DFT results

the reaction NiCl2* + Al* → AlCl* + NiCl* on Al/Ni-terminated NiAl(110) precovered with 12.8 Al per nm², 0.94 nm² cell by r²SCAN+rVV10//rev-vdW-DF2 (remark: the same calculation in rev-vdW-DF2 missed its lab check on clean surfaces' barriers; it may split as it lands; the surface itself rearranges; the barrier may be too low, as DFT didn't follow the whole path; a lower minimum lies just before the saddle; DFT didn't follow the whole path; the top lies below the separated reactants or products) -> Ea relative to separately adsorbed reactants -0.08 eV